r2SCAN+rVV10 predicts that polar orthorhombic (Pca21) Hf0.5Zr0.5O2 with Al on 6.25% of the cation sites and compensating vacancies on 1.56% of the O sites ((111) film at 0% biaxial strain, one quasi-random Hf15Zr15Al2O63 cell, uniform polarization reversal with oxygen crossing the cation planes, through Pbcm) has a volume per cation site (at the transition state) of 32.61 Å³ and a calculated band gap (at the transition state) of 3.78 eV. r2SCAN+rVV10 predicts that polar orthorhombic ZrO2 with Ti substituting for 6.25% of the cations ((111) film at +2% biaxial strain, one quasi-random Zr30Ti2O64 cell, uniform polarization reversal with oxygen crossing the cation planes, through Pbcm) has a volume per cation site (at the transition state) of 33.80 Å³ and a calculated band gap (at the transition state) of 3.45 eV. r2SCAN+rVV10 gives wz-AlN with Sc on 41.7% of all cation sites, ordered into alternate cation layers along c (stress-free, Al28Sc20N48 cell, lowest unconstrained path found for polarization reversal in 48 formula units) a volume per cation site (at the transition state) of 24.28 Å³, a c/a ratio (at the transition state) of 1.570 and a calculated band gap (at the transition state) of 3.48 eV. r2SCAN+rVV10 predicts that polar orthorhombic (Pca21) Hf0.5Zr0.5O2 with Ti on 6.25% of the cation sites (clamped to the polar phase's (001) plane at +3% biaxial strain, in its own lowest orientation, one quasi-random Hf15Zr15Ti2O64 cell) has a volume per cation site of 34.52 Å³ and a mean in-plane stress (positive if tensile) of 7.3 GPa. r2SCAN+rVV10 gives wurtzite Al0.67Sc0.33N doped with 16.7% Ga on the cation sites ((0001) film at -3% biaxial strain, one quasi-random Al24Sc16Ga8N48 cell, uniform polarization reversal through the layered hexagonal structure) a volume per cation site (at the transition state) of 20.96 Å³, a c/a ratio (at the transition state) of 1.517 and a calculated band gap (at the transition state) of 2.30 eV. r2SCAN+rVV10 gives HfO2 in the orthorhombic Pbcn structure with 6.25% Ti substitution on the cation sublattice (clamped to the polar phase's (001) plane at -2% biaxial strain, in its own lowest orientation, one quasi-random Hf30Ti2O64 cell) a volume per cation site of 35.76 Å³ and a mean in-plane stress (positive if tensile) of -2.0 GPa. r2SCAN+rVV10 gives Ga-substituted polar orthorhombic Hf0.5Zr0.5O2 with Ga on 6.25% of cation sites and 1.56% of the O sites vacant to compensate it (clamped to the polar phase's (111) plane at +2% biaxial strain, in its own lowest orientation, one quasi-random Hf15Zr15Ga2O63 cell) a volume per cation site of 34.02 Å³ and a mean in-plane stress (positive if tensile) of 5.2 GPa. r2SCAN+rVV10 gives wurtzite AlN alloyed with Mg and Ta at 16.7% and 8.33% of the cation sites, respectively ((0001) film at -2% biaxial strain, one quasi-random Al36Mg8Ta4N48 cell, uniform polarization reversal through the layered hexagonal structure) a volume per cation site (at the transition state) of 19.13 Å³, a c/a ratio (at the transition state) of 1.460 and a calculated band gap (at the transition state) of 0.78 eV.